{"compound": "Ga2SiS", "space_group": "I-42d", "system": "[100] axis strained uniaxially by +2%", "method": "DFT (LDA)", "energy relative to the unstrained cell [meV/atom]": 1.734, "uniaxial stress, positive in tension [GPa]": 1.390}
{"compound": "2H-tungsten disulfide", "system": "applied [0001]–[1-100] shear of +4.5%", "method": "optB88-vdW", "energy relative to the unstrained cell [meV/atom]": 1.595, "shear stress [GPa]": 0.553}
{"compound": "Al2ZnW", "space_group": "I-4m2", "system": "+2% isotropic strain within the (001) plane", "method": "PET-OMat-S (machine-learned potential)", "energy relative to the unstrained cell [meV/atom]": 10.86, "mean in-plane stress, positive in tension [GPa]": 5.509}
{"compound": "InSiS3", "space_group": "P-31m", "system": "+1% isotropic strain within the (0001) plane", "method": "r2SCAN+D3(BJ)", "energy relative to the unstrained cell [meV/atom]": 2.205, "mean in-plane stress, positive in tension [GPa]": 1.597}
{"compound": "PdCsBr3", "space_group": "C2/m", "system": "+4.5% isotropic strain within the (100) plane", "method": "DFT-PBEsol", "energy relative to the unstrained cell [meV/atom]": 4.135, "mean in-plane stress, positive in tension [GPa]": 0.352}
{"compound": "InAl4Sb5", "space_group": "Imm2", "system": "+3% biaxial strain in the (001) plane, other dimensions held", "method": "PET-OMAD-S (machine-learned potential)", "energy relative to the unstrained cell [meV/atom]": 17.28, "mean in-plane stress, positive in tension [GPa]": 2.878}
{"compound": "fluorite-type nickel disilicide", "system": "+1.2% isotropic strain within the (111) plane", "method": "GFN1-xTB (tight binding)", "energy relative to the unstrained cell [meV/atom]": 1.652, "mean in-plane stress, positive in tension [GPa]": 1.353}
{"compound": "chalcopyrite CuGaTe2", "space_group": "I-42d", "system": "-1.5% uniaxial strain along [110]", "method": "DFT-r2SCAN", "energy relative to the unstrained cell [meV/atom]": 1.507, "uniaxial stress, positive in tension [GPa]": -1.183}
{"compound": "AlGa2As3", "space_group": "I-4m2", "system": "+2% (001) biaxial strain, out-of-plane dimension fixed", "method": "N12", "energy relative to the unstrained cell [meV/atom]": 8.055, "mean in-plane stress, positive in tension [GPa]": 2.974}
{"compound": "Sr2Ge", "space_group": "Fm-3m", "system": "-1.5% uniaxial strain along [111], other dimensions held", "method": "AM05", "energy relative to the unstrained cell [meV/atom]": 1.205, "uniaxial stress, positive in tension [GPa]": -0.702}
{"compound": "Al5N2P2Sb", "space_group": "R3m", "system": "+1.5% uniaxial strain along [11-20]", "method": "DFT-r2SCAN", "energy relative to the unstrained cell [meV/atom]": 0.428, "uniaxial stress, positive in tension [GPa]": 0.858}
{"compound": "scheelite calcium tungstate", "system": "uniaxial strain ∥ [001]: +3%, transverse dimensions constant", "method": "DFT-PBEsol", "energy relative to the unstrained cell [meV/atom]": 4.293, "uniaxial stress, positive in tension [GPa]": 3.437}